Calculated properties

Formula & Space group & Method & Shear modulus (VRH average) [GPa] & Modulus of elasticity (Hill average) [GPa] & Elastic modulus C11 [GPa] & Elastic modulus C12 [GPa] & Elastic modulus C13 [GPa] \\
\hline
C4Cl3CoO4Ge & R3 & rVV10 & 4.27 & 11.33 & 17.81 & 10.34 & 3.41 \\